First-principles data

optB88-vdW on rev-vdW-DF2 geometries gives an ordered monolayer of the carboxylic acid C12H24O2 (R-COOH → RCOO* + H*, R = undecyl, H* on a surface anion) on uncovered (110) surface of TiO2 with the rutile structure (grafting density 5.23 molecules/nm², 2 per simulation cell) (remark: this kind of calculation missed its lab check; sensitive to the slab's thickness; such changes were mostly too negative; not every molecule is bonded to the surface; protons moved, so the layer isn't quite the equation's product) a Φ_coated − Φ_uncoated (step in E_vac at zero band bending) of -2.04 eV. BEEF-vdW on rev-vdW-DF2 geometries gives an ordered monolayer of the amine C10H6F17N (R-NH2 → RNH2*, R = 1H,1H,2H,2H-perfluorodecyl) on unfunctionalized RuAl(110) (grafting density 2.66 molecules/nm², 1 per simulation cell) (remark: this kind of calculation missed its lab check; r2SCAN+rVV10's magnetism here may be an artefact; such changes were mostly too negative) an overlayer-induced change in work function ΔW of -0.99 eV. optB88-vdW on rev-vdW-DF2 geometries gives an ordered monolayer of the alcohol C10H5F17O (R-OH → RO* + H*, R = 1H,1H,2H,2H-perfluorodecyl, H* on a surface anion) on unfunctionalized AlN(10-10) (grafting density 2.16 molecules/nm², 1 per simulation cell) (remark: this kind of calculation missed its lab check; such changes were mostly too negative) a Φ_coated − Φ_uncoated (step in E_vac at zero band bending) of -0.39 eV. r2SCAN+rVV10 on rev-vdW-DF2 geometries gives an ordered monolayer of the phosphonic acid C6H2F5O3P (R-PO(OH)2 → RPO3H* + ½ H2, R = pentafluorophenyl) on bare Ir(111) (3.93 molecules per nm², 2 per cell) (remark: this kind of calculation missed its lab check; such changes were mostly too negative) an overlayer-induced change in work function ΔW of -0.84 eV. BEEF-vdW on rev-vdW-DF2 geometries predicts that an ordered monolayer of the thiol C6HF5S (R-SH → RS* + ½ H2, R = pentafluorophenyl) on bare Ag(111) substrate (grafting density 3.97 molecules/nm², 2 per simulation cell) (remark: this kind of calculation missed its lab check; without the metal adatoms that real thiolates bind; such changes were mostly too negative) has an overlayer-induced change in work function ΔW of 1.31 eV. optB88-vdW on rev-vdW-DF2 geometries predicts that an ordered monolayer of the carboxylic acid C3H6O2 (R-COOH → RCOO* + ½ H2, R = ethyl) on bare Al(111) substrate (grafting density 4.84 molecules/nm², 1 per simulation cell) (remark: this kind of calculation missed its lab check; such changes were mostly too negative; noisy by about 0.05 eV; a thicker slab binds a little more weakly) has an overlayer-induced change in work function ΔW of -1.69 eV. r2SCAN+rVV10 on rev-vdW-DF2 geometries predicts that an ordered monolayer of the thiol C7H8S (R-SH → RS* + ½ H2, R = benzyl) on bare Rh(111) (4.02 molecules per nm², 2 per cell) (remark: this kind of calculation missed its lab check; such changes were mostly too negative) has an overlayer-induced change in work function ΔW of -1.52 eV. r2SCAN+rVV10 on rev-vdW-DF2 geometries predicts that an ordered monolayer of the amine C18H39N (R-NH2 → RNH2*, R = octadecyl) on bare Pd(111) (5.09 molecules per nm², 1 per cell) (remark: this kind of calculation missed its lab check; r2SCAN+rVV10's magnetism here may be an artefact; such changes were mostly too negative) has an overlayer-induced change in work function ΔW of -3.26 eV. optB88-vdW on rev-vdW-DF2 geometries gives an ordered monolayer of the sulfonic acid C4H10O3S (R-SO3H → RSO3* + ½ H2, R = butyl) on bare Ta(110) (3.72 molecules per nm², 2 per cell) (remark: this kind of calculation missed its lab check; such changes were mostly too negative; noisy by about 0.05 eV) an overlayer-induced change in work function ΔW of -3.09 eV. rev-vdW-DF2 predicts that an ordered monolayer of the alcohol C10H5F17O (R-OH → RO* + H*, R = 1H,1H,2H,2H-perfluorodecyl, H* on a surface anion) on bare tetragonal SrTiO3(001), TiO2-ended (grafting density 2.2 molecules/nm², 2 per simulation cell) (remark: this kind of calculation missed its lab check; such changes were mostly too negative) has a Φ_coated − Φ_uncoated (step in E_vac at zero band bending) of 0.07 eV.